First-principles data

Compound & Space group & System & Method & Remark & C 1s BE(defective) − BE(pristine), initial state only, single atom, higher-valued of 2 kinds of site at 4.2 Å from the defect centre [eV] & C 1s binding energy shift relative to defect-free bulk in the initial-state approximation (single atom 4.8 Å from the defect centre) [eV] \\
\hline
4H-SiC & P63mc & C on Si's site next to F on C's site, 4H polytype, charge -1, on the C site with 4 Si at 1.88 to 1.90 Å and the Si site with 4 C at 1.89 to 1.90 Å & r²SCAN & such values missed their lab check & 0.04 & -0.48 \\